compound & case & theory & remark & result \\
\hline
adsorbate-free RuO$_{2}$(110) & etch step CHF3(g) → CHF2 (on 1 O and 1 Ru) + F (on 1 Ru) (CHF3 breaking its C-F bond), 1.18 nm² cell & r2SCAN+rVV10 & r2SCAN+rVV10's magnetism here may be an artefact & Bader charge of the reacting Ru at the TS 1.91 e; Bader charge of the reacting C at the TS 1.62 e; Bader charge of the reacting F at the TS -0.65 e \\
Ru(10-10) at a terrace loading of 1.1 O/nm² & etch step *RuO3 + *O → RuO4(g) (the Ru is an adatom, and takes O from the terrace), 0.92 nm² cell & r2SCAN+rVV10 & r2SCAN+rVV10's magnetism here may be an artefact; the saddle may be that of another motion & Bader charge of the reacting Ru at the TS 0.87 e; Bader charge of the reacting O at the TS -0.85 e \\